Calculated properties

Calculations on BaSrTi2N4 (I-4) with WC (remark: doubtful: it includes the strain energy of another functional's geometry) yield an E_mix (ref. BaTiN₂ and SrTiN₂, both I4̄2d) of 13.63 meV atom⁻¹.